Simulation summary

Ru(CH3C(CH)CHC(CH2)CH3) adsorbed on Ru(10-15) precovered with 13.3 O per nm², simulation cell of 1.35 nm² in the surface plane | rev-vdW-DF2 (remark: the layer rearranges into a higher form than its reference, and a lower one may exist; the search may have missed a lower arrangement of the layer) | longest Ru-C bond length within the adsorbate: 2.41 Å | longest C-C bond length within the adsorbate: 1.50 Å
Ru(cyclo[C(CH₂CH₂)CHCHCHCH]) adsorbed on Al/Ru-terminated RuAl(110) | rev-vdW-DF2 | longest Ru-C bond length within the adsorbate: 2.29 Å